Calculated properties

the gas-phase ligand exchange PtCl2(CO)2 + Al(N(CH3)2)3 → Pt(N(CH3)2)Cl(CO)2 + Al(N(CH3)2)2Cl
functional: collision-limit rate theory on r²SCAN-D4//ωB97X-D3(BJ)
remark: not checked against measurements; no saddle was found, and the real rate may be far lower; one step's saddle wasn't found in DFT; the pair may be trapped as a complex
log10 of the upper-bound bimolecular rate constant in cm³/(molecule·s) at 100 °C (high-pressure limit): -9.7
log10 of the upper-bound bimolecular rate constant in cm³/(molecule·s) at 200 °C (high-pressure limit): -9.7
log10 of the upper-bound bimolecular rate constant in cm³/(molecule·s) at 300 °C (high-pressure limit): -9.6
log10 of the upper-bound bimolecular rate constant in cm³/(molecule·s) at 400 °C (high-pressure limit): -9.6

SiH₂Cl₂* → SiH₂Cl* + Cl* over Si-terminated CoSi₂(111) in the presence of 3.6 CO per nm², supercell area of 1.12 nm²
functional: r²SCAN+rVV10//rev-vdW-DF2
remark: the same calculation in rev-vdW-DF2 missed its lab check on clean surfaces' barriers
activation energy (Ea) relative to the adsorbed reactant state: 0.92 eV
activation energy of the reverse reaction from the separately adsorbed products: 1.34 eV
transition-state energy relative to the gas-phase reactant: 0.46 eV
transition-state energy relative to that on the clean surface, both referenced to the gas phase: -0.03 eV

short-circuited Zr/wz-Zn₀.₆₇Mg₀.₃₃O/Zr heterostructure with all layers (0001)-oriented, 8 cation planes thick, ordered alloy with zigzag chains of the rarer cation, hcp Zr strained to fit the film, single domain, at the interface that the polarization points away from
functional: r²SCAN+rVV10
remark: not checked against measurements; an interface reacted
O(film)–Zr(electrode) contacts per unit interface area: 55.1 per nm²
length of the shortest contact between oxygen in the film and zirconium in the electrode: 2.16 Å
⟨d⟩ of O(film)–Zr(electrode) contacts: 2.27 Å
Zn(film)–Zr(electrode) contacts per unit interface area: 22.0 per nm²
length of the shortest contact between zinc in the film and zirconium in the electrode: 2.81 Å
⟨d⟩ of Zn(film)–Zr(electrode) contacts: 2.94 Å

cleavage of the Si–Si bond in the Si cluster model SiH₂F-SiH₃ by aqueous NH₂O⁻, 3 added explicit waters, c(etchant) = 1 mol/L, along the associative path
functional: DLPNO-CCSD(T)/CBS//B3LYP-D4 plus ωB97M-V/SMD solvation
remark: this method missed its lab check
TS4 Gibbs energy ΔG referenced to the separate reactants at 25 °C (transfer of hydrogen): -3.0 kJ/mol
ΔG(separated reactants → product complex) at 25 °C: -142.8 kJ/mol

SrTiO₃ in non-crystalline form, reaction Sr-O + HF → Sr-F + H-O of one molecule with one Sr-O bond, a single bond of length 2.55 Å selected for low TS energy, target Sr bound to 6 O, departing O bound to 1 Ti plus 3 Sr at 93°, 100° and 143° from the bond
functional: r²SCAN+rVV10
remark: this method missed its lab check on reaction energies; a learned potential made the glass; other bonds change too; the search is unsure in glasses with a metal; the molecule falls apart with no barrier; the attacked bond doesn't fully break
reaction Gibbs energy at 25 °C and 1 bar partial pressure of each gas: -1.25 eV
reaction Gibbs energy at 400 °C and 1 bar partial pressure of each gas: -0.71 eV
reaction Gibbs energy at 900 °C and 1 bar partial pressure of each gas: -0.02 eV

a free-standing (011) film of 8 cation layers cut from polar orthorhombic (Pca21) ZrO2, polar axis c, with 1 × (NH2⁻ added on the positive face and H⁺ added on the negative face) per 38 Å² cell
functional: one-shot HSE06 on r²SCAN+rVV10 orbitals and geometries
remark: not checked against measurements; the bare film is only metastable
ΔE_rxn per pair of charges added to the faces (clean-slab reference, NH₃ consumed, exothermic if negative): -1.773 eV

amorphous SiO2 with 4.1 OH per nm², reaction O-H* + O-Ta(NtBu)(NMe2)2* → (O)2Ta(NtBu)(NMe2)* + HNMe2 (later ligand exchange; following O-H* + Ta(NtBu)(NMe2)3 → O-Ta(NtBu)(NMe2)2* + HNMe2; the grafted Ta is bonded to one O of the surface), 1.45 nm² cell
functional: r²SCAN+rVV10
remark: may be largely strain; one patch of a glass that a learned potential made
product bond length r(Ta–O) for the newly formed bond: 1.98 Å

the reaction NiCp(NO)(g) + 23/4 O2(g) → Ni(s) + 5 CO2(g) + 1/2 N2(g) + 5/2 H2O(g)
functional: RPBE//rev-vdW-DF2
remark: this method missed its lab check, putting depositions too far uphill
ZPE-uncorrected reaction energy (electronic energies only): -25.85 eV
reaction free energy at 200 °C with each gas at 1 bar: -26.38 eV
reaction free energy at 300 °C with each gas at 1 bar: -26.53 eV
reaction free energy at 400 °C with each gas at 1 bar: -26.68 eV